Calculated properties

compound	case	theory	IP [eV]
calcium acetylide-II	(010) face, 8.2 Å thick	DFT-PBEsol	5.30